Hf2ZrSSe5 (#8), (001) in-plane biaxial strain of -2% by HSE06+D3 => calculated smallest direct gap 1.940 eV, energy relative to the unstrained cell 9.587 meV/atom, mean in-plane stress, positive in tension -3.062 GPa
ordered ZnSe0.75Te0.25 (#8) by PET-MAD-S 1.6 (machine-learned potential) (remark: without LO-TO splitting) => highest zone-center phonon frequency 212 cm-1
Zr3S2Se4 (#146), pressure: 1 GPa by LDA => volume 22.3 Å³/atom
MgZnSi2Sb4 (#82) by r²SCAN => mean electron effective mass 0.17 m_e